Computed values

| compound | system | functional | remark | mean initial-state O 1s core-level shift (CLS) in binding energy vs. the same atoms without the defect [eV] |
|---|---|---|---|---|
| amorphous oxide of In and Zn in the atomic ratio 5:1 | 14 O atoms (those within 4 Å of the defect) at an O vacancy (charge +2; the missing O was bonded to 3 In and 1 Zn; nearest metals Zn at 2.5 Å, In at 2.6 Å, In at 2.7 Å, In at 2.7 Å and In at 3.0 Å) | r2SCAN | not checked against measurements; a learned potential made the glass; without the cell's charged background, about 0.2 eV higher per unit of positive charge | 0.34 |
| a-InGaZnO (In:Ga:Zn = 4:2:3) | 12 non-hydroxyl O atoms (those within 4 Å of the defect) at interstitial H (charge +1; as a hydroxyl; nearest metals Zn at 2.3 Å, Zn at 2.6 Å, Zn at 2.7 Å, In at 2.8 Å and In at 2.8 Å) | r2SCAN | not checked against measurements; a learned potential made the glass; without the cell's charged background, about 0.2 eV higher per unit of positive charge | 0.14 |
| amorphous InGaZnO4 with a low mass density of 4.75 g cm⁻³ | 14 non-hydroxyl O atoms (those within 4 Å of the defect) at an O vacancy holding two H (charge +2; as one H on metal and a hydroxyl; the missing O was bonded to 2 In and 1 Zn; nearest metals In at 2.0 Å, Zn at 2.5 Å, Zn at 2.8 Å, Zn at 3.7 Å and Ga at 4.0 Å) | r2SCAN | not checked against measurements; a learned potential made the glass; includes a lasting rearrangement of the glass; without the cell's charged background, about 0.2 eV higher per unit of positive charge | 0.24 |
| a-InGaZnO (In:Ga:Zn = 4:1:1) | 11 O atoms (those within 4 Å of the defect) at an O vacancy (charge 0; the missing O was bonded to 4 In; nearest metals In at 1.7 Å, In at 1.9 Å, In at 2.4 Å, In at 2.7 Å and In at 3.5 Å) | r2SCAN | not checked against measurements; a learned potential made the glass | 0.22 |
| amorphous oxide of In and Zn in the atomic ratio 1:1 | 12 O atoms (those within 4 Å of the defect) at an O vacancy (charge 0; the missing O was bonded to 2 In and 1 Zn; nearest metals In at 1.7 Å, Zn at 1.7 Å, In at 1.8 Å, Zn at 3.4 Å and Zn at 3.5 Å) | r2SCAN | not checked against measurements; a learned potential made the glass | 0.07 |
| a-InGaZnO (In:Ga:Zn = 3:1:1) | 21 O atoms (those within 4 Å of the defect) at an O vacancy holding one H (charge +1; as H on metal; the missing O was bonded to 1 In and 3 Zn; nearest metals Zn at 2.0 Å, Zn at 2.1 Å, Zn at 2.4 Å, In at 2.5 Å and In at 3.0 Å) | r2SCAN | not checked against measurements; a learned potential made the glass; without the cell's charged background, about 0.2 eV higher per unit of positive charge | 0.17 |
| a-InGaZnO (In:Ga:Zn = 1:1:2) | 12 O atoms (those within 4 Å of the defect) at an O vacancy (charge 0; the missing O was bonded to 1 Ga and 3 Zn; nearest metals Ga at 1.4 Å, Zn at 1.7 Å, Zn at 2.0 Å, Zn at 2.2 Å and In at 2.9 Å) | r2SCAN | not checked against measurements; a learned potential made the glass | 0.03 |
| amorphous oxide of In and Ga in the atomic ratio 3:1 | 10 non-hydroxyl O atoms (those within 4 Å of the defect) at interstitial H (charge -1; as a hydroxyl; nearest metals In at 2.5 Å, In at 2.5 Å, In at 2.8 Å, In at 3.0 Å and In at 3.1 Å) | r2SCAN | not checked against measurements; a learned potential made the glass; it may ionize in a larger cell; metals trap two of the electrons, and in HSE06 such forms are almost never as stable as charge +1; includes a lasting rearrangement of the glass; without the cell's charged background, about 0.2 eV higher per unit of positive charge | 0.02 |